Simulation summary

Formula, Symmetry, Functional, Result
Sr₂K₃As₃, #121, r²SCAN+rVV10, formation energy from the elements -0.84 eV per atom
Mg₂OF₂, #12, "a learned potential, which relaxed it where DFT didn't", MLIP-relaxed volume 10.85 A^3/atom; MLIP formation energy of the MLIP-relaxed structure -3.505 eV per atom; MLIP hull distance at the MLIP-optimized geometry 79 meV/atom
FeCaLiAs₂, #14, PBEsol, atomic volume 19.4 A^3/atom
PbRh₂Li, #225, PBEsol, net spin moment 0.00 Bohr magnetons per atom